Calculated properties

SrAgTeF (P4/nmm, no. 129), phosphorus on the tellurium site, 1 of 8 replaced / r2SCAN+D3(BJ)-ATM (remark: doubtful) / net spin magnetic moment per cell 0.333 μB / maximum local spin moment 0.098 μB
Hf2Ta2C3N (Pmmm, no. 47), neutral antisite tantalum on the hafnium sublattice (next to 4 C and 2 N), 32-atom host supercell, chemical potentials taken from the elemental phases / MS1 (remark: doubtful: it includes the strain energy of another functional's geometry) / energy of formation 1.50 eV
Ba3Cr2S6 (R-3c, no. 167), neutral barium self-interstitial, 44-atom supercell / DFT-r2SCAN (remark: not the ground state) / maximum displacement of a host atom from its unrelaxed position 0.950 Å
Zr2TaFe (P4mm, no. 99), (110) slab, 10.9 Å thin film / DFT-PBEsol / specific surface energy 1.91 J/m^2
15R-zinc sulfide (R3m, no. 160), carbon on the sulfur site (site 4 of 5), doped with 20% carbon / r2SCAN+D3(BJ) (remark: doubtful: the moment doesn't fit the electron count, so bands are partly filled on this k-mesh) / computed E_gap (HOMO-LUMO) 0.000 eV
MgHfZrZn (P4mm), (110) surface, 8.7 Å film / DFT-r2SCAN / workfunction 3.73 eV
Zr5IrGa2 (I4/mmm, no. 139) / DFT-PBEsol / cell volume per atom 18.6 A^3/atom
SnSi3 (P3m1, no. 156), neutral missing tin atom (site 2 of 3), 36-atom supercell / r2SCAN+rVV10 / DOS near E_F (about ±0.4 eV) 0.178 states/eV per atom
Y2NiSi3 (P6/mmm, no. 191), neutral antisite nickel on the silicon sublattice, 24-atom supercell / DFT-PBEsol / DOS near E_F (about ±0.4 eV) 0.508 states/eV per atom
RhTe6I3 (R-3c), Ir substituting for Rh, 1 in 4 / MN12-SX / computed largest gap near E_F 1.544 eV / computed E_gap (HOMO-LUMO) 1.544 eV
MoFeGa (P-62m, no. 189), titanium on the molybdenum site, 1 of 9 replaced / DFT (LDA) (remark: doubtful: the average over energy may be far from the value at the Fermi level itself, and can even change the other way) / DOS near E_F (about ±0.4 eV) 0.541 states/eV per atom
Ta2WMo (F-43m) / rSCAN / DOS near E_F (about ±0.4 eV) 0.717 states/eV per atom
RhCu5 (R32, no. 155), neutral missing copper atom (next to 9 Cu and 3 Rh), Cu-rich environment, 24 atoms per supercell / SevenNet-0 (machine-learned potential) / energy of formation 1.23 eV
MgAg2SiS4 (Fmm2) / DFT-HSE06 / strong-absorption onset (α = 10 μm⁻¹) 4.278 eV / reflectance (589 nm) 15.31 % / n(589 nm) 2.285 / imaginary part of the refractive index at 589 nm 0.000 / n(193 nm) 2.506 / imaginary part of the refractive index at 193 nm 1.103
Pt7Ni4 (P-1, no. 2) / DFT-PBEsol / enthalpy of formation -0.04 eV atom⁻¹
V2Ru3Ge2 (R3m, no. 160), (11-20) slab, 8.3 Å thin film / HISS / ionization potential 4.65 eV